Crystal	Symmetry	System	Theory	Remark	Transition level above the bulk valence band (-1/-3, at the core) [eV]
gallium arsenide	F-43m, no. 216	interstitial Ni at the core of the 90° Shockley partial dislocation with As core atoms, Burgers vector 1/6⟨112⟩, line along ⟨110⟩, glide plane (111), core structure: glide set, with the double-period reconstruction, one defect per 16.0 Å of line	r²SCAN	not checked against measurements; includes the potential of a charged line, which depends on the cell	0.56